Task: estimate the PBEsol result for a (100) film of BaPt4Si4 (about 13 Å thick (on the ordered crystal's own axes), with Ir for the outermost Pt).
Answer: electron work function 4.19 eV

Task: estimate the r²SCAN result for AlHfRu4Ti2 [Pmmm, #47].
Answer: theoretical density 9.914 g/cm³, average distance from each atom to its closest neighbor 2.623 Å, a 3.117 Å, cell length b 4.352 Å, unit-cell parameter c 8.711 Å and Hf–neighbour distance averaged over the 8 closest atoms 2.703 Å

Task: estimate the PBEsol result for KCoCl3 [P63/mmc].
Answer: net magnetic moment μ 0.60 μB/atom

Q: What does MACE-MPA-0 (machine-learned potential) give for GeNbPt [Pnma, #62]?
A: The average volume per atom is 16.0 A^3/atom.